First-principles data

Within a tunnelling model on r²SCAN (VASP, relaxed, datasets: semicore), S substituting for Ge in the amorphous Ti₀.₆₂(Si,Ge)0.38 contact film on Si₀.₅Ge₀.₅ (site 8, 9 Ti neighbors, sample 3) is found to have a log₁₀[ρc/(Ω cm²)] of -9.01.

the Σ17(530) Cu GB with S_i at site 1 was studied in PET-MAD (a learned potential, grain ang: 16, relaxed ang: 12), where its segregation energy normalized by the number of defects equals -0.752 eV, its grain boundary formation energy equals 0.583 J/m2 and its excess volume per unit area equals 0.626 Å.

interstitial carbon occupying a film void with no near neighbours (site 1) in model 3 of the amorphous Ti₀.₃₃Si₀.₆₇-on-silicon contact was studied in r²SCAN (VASP, relaxed), where its segregation energy E_seg from the bulk equals -0.182 eV, its change in electron Schottky barrier height equals -0.151 eV and its ΔV on dopant incorporation equals 1.66 Å^3.

the Sn-doped a-Ti₀.₃₃(Si,Ge)0.67/Si₀.₅Ge₀.₅ interface (sample 3, dopant on Si site 10 of the film, next to 5 Ti, 2 Ge and 2 Si) was studied in PET-MAD (a learned potential, unrelaxed), where its segregation energy E_seg from the bulk equals 1.09 eV.

Within HSE06 (PySCF), H₃C–SiH₃ bond insertion by AlBr is found to have a barrier to insertion of 166.65 kJ mol⁻¹, a reaction energy ΔE of -73.53 kJ mol⁻¹ and a singlet–triplet gap of the inserting species of 258.29 kJ mol⁻¹.

Within r²SCAN (VASP, unrelaxed), substitutional P on Ge site 6 (7 Ti, 1 Ge and 1 Si neighbors) in the amorphous Ti₀.₅₀(Si,Ge)0.50 contact film on Si₀.₅Ge₀.₅ (sample 4) is found to have a segregation energy E_seg from the bulk of -1.17 eV and a change in electron Schottky barrier height of -0.00676 eV.

Within HSE06 (CP2K, on relaxed structures), gallium moving along the O-Sc-O linkage formed by scandium substitution for Si⁴⁺ in model C of the interface between Si(110) and SiO₂ (around site 1, Si-O-Si angles of 123° and 144°) is found to have an energy difference for the hop (final minus initial) of 0.264 eV and an E_mig of 0.412 eV.

Within HSE06 with spin–orbit coupling, Sn-doped a-Ti₀.₅₀Si₀.₅₀/Si contact sample 23 (dopant on Si site 2, layer 1, coordination: 3 Ti + 3 Si) is found to have a segregation energy E_seg from the bulk of -0.124 eV and a change in electron Schottky barrier height of 0.083 eV.

Within PET-MAD (a learned potential), oxygen adsorbed on a single atomic layer of aluminum on titanium (0001) is found to have an oxygen adsorption energy (θ = 1/4 ML) of -5.41 eV, a differential O chemisorption energy (1/4 → 1/2 ML) of -5.64 eV, a ΔE_ads(O, 1/2 → 1 ML) of -6.33 eV and a surface-normal vibrational wavenumber of O at 1/4 ML of 323 1/cm.

O on Al/Li/Al(111) (ε = +7%) was studied in PET-MAD (a learned potential), where its oxygen adsorption energy (θ = 1/4 ML) equals -5.37 eV, its differential O chemisorption energy (1/4 → 1/2 ML) equals -5.68 eV, its ΔE_ads(O, 1/2 → 1 ML) equals -6.47 eV and its surface-normal vibrational wavenumber of O at 1/4 ML equals 271 1/cm.

Within HSE06 with spin–orbit coupling, Al for Si in plane 1 (site 5, with 1 Ti and 4 Si as neighbours) at a contact of amorphous Ti0.50Si0.50 on Si, wide sample 6 is found to have a segregation energy E_seg from the bulk of -1.30 eV and a change in electron Schottky barrier height of 0.0862 eV.

In-doped a-Hf₀.₅₀Si₀.₅₀/Si contact sample 4 (dopant on Si site 3, layer 2, coordination: 1 Hf + 4 Si) was studied in a tunnelling model on r²SCAN (VASP, relaxed, spin orbit: False), where its log₁₀[ρc/(Ω cm²)] equals -8.78.

a (10-14) grain boundary in Ru with its tight atom taken out was studied in PET-MAD (a learned potential), where its segregation energy normalized by the number of defects equals -1.59 eV, its grain boundary formation energy equals 1.92 J/m2 and its excess volume per unit area equals 0.290 Å.

Within r²SCAN (VASP, relaxed, force limit: 0.01), the Ga-for-Si substitution in layer 2 of a-Ti₀.₃₃(Si,Ge)0.67/Si₀.₅Ge₀.₅ interface sample 2 (site 1, NN: 2 Ge + 2 Si) is found to have a segregation energy E_seg from the bulk of 0.019 eV, a change in electron Schottky barrier height of 0.305 eV and a ΔV on dopant incorporation of 0.373 Å^3.

Within PET-MAD (a learned potential), oxygen on Os(0001) at +6% strain is found to have an oxygen adsorption energy (θ = 1/4 ML) of -4.01 eV, a differential O chemisorption energy (1/4 → 1/2 ML) of -3.43 eV, a ΔE_ads(O, 1/2 → 1 ML) of -2.78 eV and a surface-normal vibrational wavenumber of O at 1/4 ML of 463 1/cm.

the Ge jump along Si(0)-Si(+1)-O (entry 10, Si-Si distance 2.35 Å, Si-O-Si angle 135°) in model A of the Si(110)-SiO₂ interface strained by +4.2% was studied in HSE06 (VASP, on relaxed structures), where its energy difference for the hop (final minus initial) equals 0.290 eV and its E_mig equals 1.32 eV.

Within PET-MAD (a learned potential), O hopping along Si⁴⁺-CH2(for O)-Ge(for Si⁴⁺) in amorphous SiO2, model B (across 1: Si-O-Si 114°) at -2.1% strain is found to have an energy difference for the hop (final minus initial) of 1.02 eV and an E_mig of 3.19 eV.

Within DFT (r2SCAN), a Σ5(310) grain boundary in W with C in hole 1 is found to have a segregation energy normalized by the number of defects of -2.83 eV, a grain boundary formation energy of -0.462 J/m2, an excess volume per unit area of 0.422 Å and a specific grain boundary resistance of 2.224 fΩ m².

the In-for-Si substitution in layer 2 of a-Ni₀.₅₀(Si,Ge)0.50/Si₀.₅Ge₀.₅ interface sample 1 (site 2, NN: 2 Ge + 2 Si) was studied in PET-MAD (a learned potential, unrelaxed), where its segregation energy E_seg from the bulk equals -0.145 eV.

Within OrbMol (a learned potential, on PBE0 structures), H3Si-OSi(OH)3 is found to have a homolytic Si–O bond cleavage energy of 5.638 eV, an energy change on reaction with one fluorine atom of -0.597 eV and an energy of reaction with the CF radical of -0.962 eV.

Within r²SCAN (CP2K, on a learned potential's structure), a Σ11(113) grain boundary in Cu with H in hole 1 and its roomy atom taken out and Si for its tight atom, in a 2-fold cell is found to have a specific grain boundary resistance of 0.4542 fΩ m².

Sb for Ge in plane 4 (site 3, with 1 Ge and 3 Si as neighbours) at a contact of amorphous Ti0.50(Si,Ge)0.50 on Si0.5Ge0.5, sample 2 was studied in r²SCAN (VASP, relaxed), where its segregation energy E_seg from the bulk equals -0.309 eV, its change in electron Schottky barrier height equals -0.484 eV and its ΔV on dopant incorporation equals 8.63 Å^3.

an oxygen adlayer on a Ti(0001) slab strained by -3% was studied in r²SCAN (VASP), where its oxygen adsorption energy (θ = 1/4 ML) equals -6.29 eV, its differential O chemisorption energy (1/4 → 1/2 ML) equals -5.83 eV, its ΔE_ads(O, 1/2 → 1 ML) equals -5.11 eV, its work-function change Δφ at 1/4 monolayer equals -0.17 eV and its surface-normal vibrational wavenumber of O at 1/4 ML equals 482 1/cm.

oxygen on -1%-strained Al_ML/Re(0001) was studied in PET-MAD (a learned potential), where its oxygen adsorption energy (θ = 1/4 ML) equals -5.46 eV, its differential O chemisorption energy (1/4 → 1/2 ML) equals -5.12 eV, its ΔE_ads(O, 1/2 → 1 ML) equals -6.08 eV and its surface-normal vibrational wavenumber of O at 1/4 ML equals 401 1/cm.

O hopping along Si⁴⁺-N(for O)-Si⁴⁺ in amorphous SiO2, model G (across 21: Si-O-Si 130°) was studied in PET-MAD (a learned potential), where its energy difference for the hop (final minus initial) equals 0.0974 eV and its E_mig equals 0.285 eV.

the Ru grain boundary on (10-15) with interstitial hole 1 occupied by O was studied in PET-MAD (a learned potential), where its segregation energy normalized by the number of defects equals -1.84 eV, its grain boundary formation energy equals 0.781 J/m2 and its excess volume per unit area equals 0.427 Å.

a (10-11) grain boundary in Ru with B at interstitial sites 1 and 2 was studied in PET-MAD (a learned potential), where its segregation energy normalized by the number of defects equals -0.927 eV and its excess volume per unit area equals 0.875 Å.

oxygen on -2%-strained Ni_ML/Pt(111) was studied in PET-MAD (a learned potential), where its oxygen adsorption energy (θ = 1/4 ML) equals -4.38 eV, its differential O chemisorption energy (1/4 → 1/2 ML) equals -3.75 eV, its ΔE_ads(O, 1/2 → 1 ML) equals -2.41 eV and its surface-normal vibrational wavenumber of O at 1/4 ML equals 464 1/cm.

Within HSE06 (our DFT code, unrelaxed), the B-doped a-Ti₀.₅₀Si₀.₅₀/Si contact (sample 23, dopant on Si site 1 in plane 4, with 4 Si neighbors) is found to have a segregation energy E_seg from the bulk of -0.524 eV and a change in electron Schottky barrier height of 0.843 eV.

Si hopping along C(for Si³⁺)-O-Si⁴⁺ at a Si(001)/SiO2 interface, model A (across 5: Si-O-Si 134°) was studied in PET-MAD (a learned potential), where its formation energy with the atom's chemical potential taken in crystalline Si equals 1.65 eV and its energy difference for the hop (final minus initial) equals 1.55 eV.

Within HSE06 (our DFT code, free layers: 2, layers: 4), O on Ru/Pd/Ru(0001) (ε = +4%) is found to have an oxygen adsorption energy (θ = 1/4 ML) of -3.81 eV, a differential O chemisorption energy (1/4 → 1/2 ML) of -2.90 eV, a ΔE_ads(O, 1/2 → 1 ML) of -2.33 eV and a work-function change Δφ at 1/4 monolayer of 0.21 eV.

Within LDA (SIESTA, on a learned potential's structure, single-ζ), a Σ3(112) twin boundary in Ir with Si occupying interstitial position 1 is found to have a specific grain boundary resistance of 0.5848 fΩ m².